CdH12TeO9 in R3 by r2SCAN (remark: doubtful) => hole effective mass (harmonic mean over directions) 4.839 m₀